DFT results

AlTa2N3 (space group P63/mmc)
functional: HSE06
computed band gap: 0.00 eV